Task: estimate the DFT-r2SCAN result for trigonal SiO₂ (silica) (space group P3₁21) (α-quartz type, equibiaxial tensile strain in the (112̄0) plane, relaxed along the plane normal) (remark: past the peak, where the crystal may have given way; past the first instability in r2SCAN).
Answer: in-plane Cauchy stress (σ1 + σ2)/2 under 27% biaxial strain 38.6 GPa

Task: estimate the DFT-r2SCAN result for cubic W (tungsten) (space group Im3̄m) (under equibiaxial tensile strain in the (110) plane, relaxed along the normal) (remark: past the first instability in r2SCAN).
Answer: in-plane Cauchy stress (σ1 + σ2)/2 under 10% biaxial strain 30.2 GPa, in-plane Cauchy stress (σ1 + σ2)/2 under 12% biaxial strain 29.9 GPa and in-plane Cauchy stress (σ1 + σ2)/2 under 14% biaxial strain 27.2 GPa